Task: estimate the HISS result for Ga_Si near the Si₃N₄/Al₀.₂₅Ga₀.₇₅N heterointerface on the polar faces (2.8 Å into the amorphous Si3N4 from interface 2, the N face, (000-1), of Al0.25Ga0.75N against Si3N4, at a site bonded to 4 N, Fermi level at the VBM of Al0.25Ga0.75N, against α-Ga and Si) (remark: one site in one model; not converged with the cell's size; a hybrid's energy for a metal is a doubtful reference; not checked against measurements).
Answer: formation energy (charge +1) -2.00 eV, formation energy (charge 0) 0.57 eV, formation energy (charge -1) 2.34 eV and formation energy (charge -3) 12.90 eV

Q: What does rev-vdW-DF2 give for SiH₃SiH₂SiH₂ on Si-terminated C54 TiSi₂(111) with 5.9 preadsorbed I atoms per nm² (1.36 nm² cell) (remark: this method missed its lab check on clean surfaces; the surface itself rearranges; an adsorbed state may be short-lived; the layer has a lower arrangement that the search missed)?
A: The formation energy (against SiH4(g) and H2(g)) is -0.57 eV and the change in adsorption energy from the clean surface (positive if weaker) is 0.23 eV.

Q: What does rev-vdW-DF2 give for Ni(CH3NC(CH3)NCH2)(Me-amd) adsorbed on Al-terminated Ni2Al3(10-11) (Me-amd: N,N'-dimethylacetamidinate) (remark: this method missed its lab check)?
A: The formation energy (against Ni(s), CH4(g), NH3(g) and H2(g)) is 4.78 eV.

Task: estimate the DD-PBE0 result for O_i defect in amorphous Ga-Zn oxide, cation ratio Ga:Zn = 1:2 (at a site where it rests at charge 0 as a peroxide ion, with O bonded to Zn at 1.96 Å, Ga at 1.98 Å, and O bonded to Ga at 1.89 Å, Zn at 2.08 Å, Fermi level at the conduction band minimum, against ½O2) (remark: a learned potential made the glass; not checked against measurements, and a related check on crystals missed; one site in one model).
Answer: formation energy (charge 0) 1.16 eV and formation energy (charge -2) -3.21 eV